Calculated properties

compound & symmetry & case & method & remark & result \\
\hline
AgInS2 & R-3m & electrons & HSE06 + spin-orbit coupling & - & Seebeck coefficient at 300 K (doping 1e+18 per cm³) -446 μV/K; Seebeck coefficient at 300 K (doping 1e+19 per cm³) -252 μV/K; Seebeck coefficient at 300 K (doping 1e+20 per cm³) -89 μV/K \\
AuSiP & R3m, #160 & negative charge carriers (e⁻) & HSE06 + spin-orbit coupling & - & Seebeck coefficient at 300 K (doping 1e+18 per cm³) -372 μV/K; Seebeck coefficient at 300 K (doping 1e+19 per cm³) -192 μV/K; Seebeck coefficient at 300 K (doping 1e+20 per cm³) -76 μV/K \\
AgTiVO5 & C2/c & holes & r2SCAN + spin-orbit coupling & The undoped crystal's own electrons and holes change the coefficient by 10 μV/K or more up to 10¹⁸ per cm³ at 900 K, and the second set's often at heavier doping and lower temperature too. Those values hang on the gap, and on giving electrons and holes the same relaxation time. r2SCAN usually makes a gap too narrow. HSE06 gives these bands a gap of 2.74 eV; The holes are so heavy that they may hop rather than move in bands, which the calculation assumes & Seebeck coefficient at 300 K (doping 1e+18 per cm³) 772 μV/K; Seebeck coefficient at 300 K (doping 1e+19 per cm³) 574 μV/K; Seebeck coefficient at 300 K (doping 1e+20 per cm³) 375 μV/K; Seebeck coefficient at 300 K (doping 1e+21 per cm³) 172 μV/K \\
BaO2 & Cmce, #64 & hole transport & r2SCAN + spin-orbit coupling & The holes are so heavy that they may hop rather than move in bands, which the calculation assumes & Seebeck coefficient at 300 K (doping 1e+18 per cm³) 711 μV/K; Seebeck coefficient at 300 K (doping 1e+19 per cm³) 512 μV/K; Seebeck coefficient at 300 K (doping 1e+20 per cm³) 314 μV/K; Seebeck coefficient at 300 K (doping 1e+21 per cm³) 119 μV/K \\
cubic ZnIn2S4 & Fd-3m & electrons & r2SCAN + spin-orbit coupling & - & Seebeck coefficient at 300 K (doping 1e+18 per cm³) -255 μV/K; Seebeck coefficient at 300 K (doping 1e+19 per cm³) -95 μV/K; Seebeck coefficient at 300 K (doping 1e+20 per cm³) -82 μV/K \\
glaserite K1.5Na0.5SO4 & - & hole transport & r2SCAN + spin-orbit coupling & The holes are so heavy that they may hop rather than move in bands, which the calculation assumes & Seebeck coefficient at 300 K (doping 1e+18 per cm³) 815 μV/K; Seebeck coefficient at 300 K (doping 1e+19 per cm³) 617 μV/K; Seebeck coefficient at 300 K (doping 1e+20 per cm³) 418 μV/K; Seebeck coefficient at 300 K (doping 1e+21 per cm³) 218 μV/K \\
Sr3P4 & Fdd2, #43 & hole transport & r2SCAN + spin-orbit coupling & The undoped crystal's own electrons and holes change the coefficient by 10 μV/K or more up to 10¹⁸ per cm³ at 900 K, and the second set's often at heavier doping and lower temperature too. Those values hang on the gap, and on giving electrons and holes the same relaxation time. r2SCAN usually makes a gap too narrow. HSE06 gives these bands a gap of 1.49 eV & Seebeck coefficient at 300 K (doping 1e+18 per cm³) 687 μV/K; Seebeck coefficient at 300 K (doping 1e+19 per cm³) 489 μV/K; Seebeck coefficient at 300 K (doping 1e+20 per cm³) 293 μV/K; Seebeck coefficient at 300 K (doping 1e+21 per cm³) 104 μV/K \\
Li8SiO6 & P63cm, #185 & negative charge carriers (e⁻) & r2SCAN + spin-orbit coupling & - & Seebeck coefficient at 300 K (doping 1e+18 per cm³) -434 μV/K; Seebeck coefficient at 300 K (doping 1e+19 per cm³) -240 μV/K; Seebeck coefficient at 300 K (doping 1e+20 per cm³) -85 μV/K \\
orthorhombic SrCeO3 & - & negative charge carriers (e⁻) & r2SCAN + spin-orbit coupling & The electrons are so heavy that they may hop rather than move in bands, which the calculation assumes & Seebeck coefficient at 300 K (doping 1e+18 per cm³) -840 μV/K; Seebeck coefficient at 300 K (doping 1e+19 per cm³) -642 μV/K; Seebeck coefficient at 300 K (doping 1e+20 per cm³) -443 μV/K; Seebeck coefficient at 300 K (doping 1e+21 per cm³) -244 μV/K \\
Ca3GeN3 & R-3, #148 & hole transport & r2SCAN + spin-orbit coupling & The undoped crystal's own electrons and holes change the coefficient by 10 μV/K or more up to 10¹⁸ per cm³ at 600 K and up to 10¹⁹ at 900 K, and the second set's often at heavier doping and lower temperature too. Those values, of which some even have their sign reversed, hang on the gap, and on giving electrons and holes the same relaxation time. r2SCAN usually makes a gap too narrow. HSE06 gives these bands a gap of 1.26 eV & Seebeck coefficient at 300 K (doping 1e+18 per cm³) 635 μV/K; Seebeck coefficient at 300 K (doping 1e+19 per cm³) 438 μV/K; Seebeck coefficient at 300 K (doping 1e+20 per cm³) 245 μV/K; Seebeck coefficient at 300 K (doping 1e+21 per cm³) 85 μV/K \\
ordered Ga0.5Al0.5Te & P-6m2, #187 & negative charge carriers (e⁻) & HSE06 + spin-orbit coupling & - & Seebeck coefficient at 300 K (doping 1e+18 per cm³) -498 μV/K; Seebeck coefficient at 300 K (doping 1e+19 per cm³) -302 μV/K; Seebeck coefficient at 300 K (doping 1e+20 per cm³) -120 μV/K; Seebeck coefficient at 300 K (doping 1e+21 per cm³) -36 μV/K \\
CdSnAsP & I212121, #24 & negative charge carriers (e⁻) & r2SCAN + spin-orbit coupling & The undoped crystal's own electrons and holes change the coefficient by 10 μV/K or more up to 10¹⁸ per cm³ at 900 K, and the second set's often at heavier doping and lower temperature too. Those values hang on the gap, and on giving electrons and holes the same relaxation time. r2SCAN usually makes a gap too narrow. HSE06 gives these bands a gap of 0.75 eV & Seebeck coefficient at 300 K (doping 1e+18 per cm³) -120 μV/K; Seebeck coefficient at 300 K (doping 1e+19 per cm³) -40 μV/K \\